{"compound": "Sr4Pt2Pd", "space_group": "R-3m", "method": "r²SCAN", "cell volume per atom [Å³/atom]": 28.3}
{"compound": "NaFe2Sb2", "space_group": "I4/mmm", "method": "GGA-PBEsol", "cell volume per atom [Å³/atom]": 20.5}
{"compound": "KGeH3", "space_group": "P21/m", "method": "LDA", "cell volume per atom [Å³/atom]": 14.4}
{"compound": "triclinic ordered Li3Ta0.5Nb0.5O4", "space_group": "P-1, No. 2", "method": "MACE-MPA-0 (machine-learned potential)", "cell volume per atom [Å³/atom]": 9.7}
{"compound": "Zr2TiPt2NiGe3", "space_group": "Imm2", "method": "r²SCAN", "cell volume per atom [Å³/atom]": 18.0}
{"compound": "tetragonal LaAgF4 (lanthanum silver fluoride)", "space_group": "P4/mmm, No. 123", "method": "r2SCAN+D3(BJ)", "cell volume per atom [Å³/atom]": 15.8}
{"compound": "monoclinic Ti2W2C3 (titanium tungsten carbide)", "space_group": "C2/m, No. 12", "method": "MACE-MPA-0 (machine-learned potential)", "cell volume per atom [Å³/atom]": 11.4}
{"compound": "InGa2Al3P6", "space_group": "C2", "method": "GGA-PBEsol", "cell volume per atom [Å³/atom]": 21.1}
{"compound": "Ag3PTe2S2", "space_group": "Pc", "method": "GGA-PBEsol", "cell volume per atom [Å³/atom]": 25.2}
{"compound": "cubic Mn4Rh4Co3IrSi4", "space_group": "P-43m, No. 215", "method": "PET-OMat-S (machine-learned potential)", "cell volume per atom [Å³/atom]": 12.7}
{"compound": "Ru4TaNb3C6", "space_group": "P1", "method": "PET-OMat-S (machine-learned potential)", "cell volume per atom [Å³/atom]": 12.1}
{"compound": "Ta2NbGaN", "space_group": "Cmc21", "method": "GGA-PBEsol", "cell volume per atom [Å³/atom]": 14.1}
{"compound": "monoclinic ordered Y2Se0.5S1.5Te", "space_group": "C2, No. 5", "method": "PET-OMAD-S (machine-learned potential)", "cell volume per atom [Å³/atom]": 29.5}
{"compound": "BaTaO3", "space_group": "Pm-3m", "method": "r²SCAN", "cell volume per atom [Å³/atom]": 13.7}
{"compound": "BaLa2Co", "space_group": "P-3m1", "method": "AM05", "cell volume per atom [Å³/atom]": 33.9}
{"compound": "orthorhombic Ti-Pt compound Ti2Pt3", "space_group": "Fmmm, No. 69", "method": "MACE-MPA-0 (machine-learned potential)", "cell volume per atom [Å³/atom]": 16.0}
{"compound": "YPtZnAl2", "space_group": "I4mm", "method": "r²SCAN", "cell volume per atom [Å³/atom]": 18.4}
{"compound": "CuAsO2", "space_group": "P-1", "method": "rVV10", "cell volume per atom [Å³/atom]": 14.7}
{"compound": "hexagonal V-Au compound VAu3", "space_group": "P63/mmc, No. 194", "method": "r²SCAN", "remark": "not the ground state", "cell volume per atom [Å³/atom]": 17.1}
{"compound": "triclinic Pd-Cd-Ga compound Pd8CdGa3", "space_group": "P1, No. 1", "method": "HSE", "cell volume per atom [Å³/atom]": 15.2}
{"compound": "trigonal PtSeS", "space_group": "P3m1, No. 156", "method": "SCAN+rVV10", "cell volume per atom [Å³/atom]": 20.0}
{"compound": "monoclinic ordered Cd0.8Hg0.2Te0.2S0.2Se0.6", "space_group": "Pm, No. 6", "method": "GGA-PBEsol", "cell volume per atom [Å³/atom]": 28.8}
{"compound": "tetragonal Ta-Mo compound Ta3Mo5", "space_group": "I4/mmm, No. 139", "method": "GGA-PBEsol", "cell volume per atom [Å³/atom]": 16.1}
{"compound": "monoclinic Sn2Ge4Te5S", "space_group": "Pm, No. 6", "method": "MACE-MPA-0 (machine-learned potential)", "cell volume per atom [Å³/atom]": 30.6}